## As2Si3O9 (P63/m), sheet, 2 layers
PBE+D3(BJ) results
mean distance to the nearest neighbour: 1.659 Å
height between the outermost atoms: 9.138 Å
mean spacing of the layers: 4.705 Å

## 3R-WS2 (R3m), sheet, 1 layer
LDA results
electron affinity: 3.7 eV

## pyrite-type ZnSe2, (110) slab, 4.4 Å slab
HSE06@PBE results
theoretical smallest direct gap: 2.141 eV

## orthorhombic Ga2AlP3 (Imm2, No. 44)
r2SCAN+D3(BJ) results
volume: 20 Å³/atom